DFT results

Compound	Space group	System	Theory	Result
NiBr2	R-3m	sheet, 2 layers	r2SCAN+rVV10	nearest-neighbor distance averaged over all atoms 2.536 Å; thickness excluding van der Waals radii 8.976 Å; average interlayer spacing 6.136 Å
Al2FeMnF10	C2/m, no. 12	-	HSE06	total magnetic moment per atom 0.64 Bohr magnetons per atom